Calculated properties

According to HSEsol, tetragonal ZnMgGe2As4 (space group I-4) has a speed of sound (longitudinal, polycrystalline) of 4.916 km/s, a transverse sound velocity vt of the polycrystalline aggregate of 2.729 km/s and a Debye temperature derived from elastic moduli of 317.6 K. At the MACE-MPA-0+D3(BJ) (machine-learned potential) level, LiNbOsSi (space group F-43m) shows a speed of sound (longitudinal, polycrystalline) of 6.133 km/s, a transverse sound velocity vt of the polycrystalline aggregate of 2.964 km/s and a Debye temperature derived from elastic moduli of 416.2 K. At the PBEsol level, tetragonal V8Mo3Nb (space group P-4m2) shows a speed of sound (longitudinal, polycrystalline) of 6.481 km/s, a transverse sound velocity vt of the polycrystalline aggregate of 3.169 km/s and a Debye temperature derived from elastic moduli of 438.8 K. At the PBEsol level, orthorhombic Al6Cd2ZnW3 (space group Fmmm) (remark: doubtful: it relaxed to a cell whose proportions differ from the given one's by over 8%) shows a speed of sound (longitudinal, polycrystalline) of 5.586 km/s, a transverse sound velocity vt of the polycrystalline aggregate of 3.240 km/s and a Debye temperature derived from elastic moduli of 428.8 K. According to PET-OMat-S (machine-learned potential), cubic Mo3V (space group Fm-3m) has a speed of sound (longitudinal, polycrystalline) of 6.225 km/s, a transverse sound velocity vt of the polycrystalline aggregate of 3.153 km/s and a Debye temperature derived from elastic moduli of 425.3 K. According to PBEsol, monoclinic AlGaNAs (space group Cc) has a speed of sound (longitudinal, polycrystalline) of 6.383 km/s, a transverse sound velocity vt of the polycrystalline aggregate of 3.575 km/s and a Debye temperature derived from elastic moduli of 472.2 K. At the PBEsol level, CuCo3Pt2 (space group P2/m) shows a speed of sound (longitudinal, polycrystalline) of 5.141 km/s, a transverse sound velocity vt of the polycrystalline aggregate of 2.764 km/s and a Debye temperature derived from elastic moduli of 397.6 K. At the SevenNet-0 (machine-learned potential) level, ScPd4Au (space group F-43m) shows a speed of sound (longitudinal, polycrystalline) of 4.216 km/s, a transverse sound velocity vt of the polycrystalline aggregate of 1.858 km/s and a Debye temperature derived from elastic moduli of 242.2 K. According to PET-OMat-S (machine-learned potential), cubic GaRe3 (space group Fm-3m) has a speed of sound (longitudinal, polycrystalline) of 4.473 km/s, a transverse sound velocity vt of the polycrystalline aggregate of 1.647 km/s and a Debye temperature derived from elastic moduli of 226.0 K. At the PBEsol level, CsRb2AuC4N4 (space group Cc) (remark: doubtful: the cell isn't fully relaxed) shows a speed of sound (longitudinal, polycrystalline) of 2.428 km/s, a transverse sound velocity vt of the polycrystalline aggregate of 1.147 km/s and a Debye temperature derived from elastic moduli of 135.3 K. At the MACE-MPA-0 (machine-learned potential) level, cubic AuSrBaP (space group F-43m) shows a speed of sound (longitudinal, polycrystalline) of 2.999 km/s, a transverse sound velocity vt of the polycrystalline aggregate of 1.656 km/s and a Debye temperature derived from elastic moduli of 178.2 K. At the PET-OMAD-S (machine-learned potential) level, Sr3AsCl3 (space group Pm-3m) shows a speed of sound (longitudinal, polycrystalline) of 4.377 km/s, a transverse sound velocity vt of the polycrystalline aggregate of 2.496 km/s and a Debye temperature derived from elastic moduli of 262.4 K.